Simulation summary

Crystal  System  Functional  Remark  N_contacts/A for Zr(film)–N(electrode) [per nm²]  Length of the shortest contact between zirconium in the film and nitrogen in the electrode [angstrom]  Interatomic distance averaged over Zr(film)···N(electrode) contacts [angstrom]  N_contacts/A for Zr(film)–Nb(electrode) [per nm²]  Length of the shortest contact between zirconium in the film and niobium in the electrode [angstrom]  Interatomic distance averaged over Zr(film)···Nb(electrode) contacts [angstrom]
NbN(001)/Pca2_1-Hf0.5Zr0.5O2(001)/NbN(001) capacitor under short-circuit boundary conditions  8 cation planes thick, ordered alloy, rock-salt NbN strained to fit the film, abrupt single-domain model, polarization counted from cubic fluorite, at the interface that the polarization points toward  r2SCAN+rVV10  not checked against measurements; the electrode is strained by up to 6.6%; the film became distorted at an interface  3.8  2.31  2.40  15.1  3.16  3.50